At the MACE-MPA-0+D3(BJ) (machine-learned potential) level, a neutral Hg antisite on the Ca site (Hg_{Ca}) in Ca2HgBr6 (C2/m) (27-atom simulation cell, with respect to the elemental phases) shows a defect formation enthalpy ΔH_f of 5.00 eV.